First-principles data

compound; space group; case; method; remark; density of states within about 0.2 eV of the Fermi energy [states/eV per atom]
cubic GaCu2Ti; Fm-3m; (110) surface plane, t_film = 8.4 Å; DFT-LDA; -; 0.607
ZnRhY; -; (10-10) slab, thickness ≈ 12 Å, indices referred to the ordered cell, Pd substituted for the outermost Rh; optB88-vdW; doubtful; 0.498